Simulation summary

formula	symmetry	functional	band centre from the valence band top (filled shells, Se 4p) [eV]
KTlSe	P2_1/m	r2SCAN+rVV10	-1.50